Task: estimate the r²SCAN+SOC result for a (10-10) slab of N2 Ta1 Ti1 in P-3m1, #164 (d_slab = 10.2 Å).
Answer: DOS within ~0.2 eV of E_F 0.465 states/eV per atom

Q: What does DFT-PBE give for a (1 0 0) slab of orthorhombic nickel monosilicide in Pnma, #62 (d_slab = 7.7 Å)?
A: The DOS within ~0.2 eV of E_F is 0.556 states/eV per atom.

Q: What does DFT-PBE give for a (11-20) slab of Mg1 Pb3 in P-6m2, #187 (d_slab = 5.3 Å) (remark: doubtful)?
A: The DOS within ~0.2 eV of E_F is 0.492 states/eV per atom.

Q: What does SCAN give for a (10-10) film of PtTe (about 7 Å thick, with Se for the outermost Te)?
A: The DOS within ~0.2 eV of E_F is 0.628 states/eV per atom.

Q: What does DFT-PBE give for a (1 0 0) slab of Fe1 La1 Pt1 Si2 in I-4m2, #119 (d_slab = 8.2 Å) (remark: doubtful)?
A: The DOS within ~0.2 eV of E_F is 0.805 states/eV per atom.

Q: What does DFT-PBE give for a (0001) slab of Fe3 Re1 in P63/mmc, #194 (d_slab = 6.0 Å) (remark: doubtful)?
A: The DOS within ~0.2 eV of E_F is 1.345 states/eV per atom.

Q: What does LDA (VWN) give for a (1 1 1) slab of alpha-chromium (d_slab = 6.5 Å)?
A: The DOS within ~0.2 eV of E_F is 1.314 states/eV per atom.

Q: What does DFT-PBEsol give for the (001) surface of Ta2NbC3 in I4/mmm (6.7 Å film)?
A: The DOS within ~0.2 eV of E_F is 0.373 states/eV per atom.